Simulation summary

[r2SCAN+rVV10] HgP2 [P63/mmc]: vibrational free energy (50 K) = 35 meV/atom, vibrational free energy (100 K) = 27 meV/atom, vibrational free energy (200 K) = 0.0 meV/atom, vibrational free energy (298 K) = -37 meV/atom, vibrational free energy (600 K) = -191 meV/atom, vibrational free energy (1000 K) = -454 meV/atom
[r2SCAN+U and PBEsol+U] Zn2CoTeO6 [C2/c]: highest polar longitudinal frequency = 756 cm-1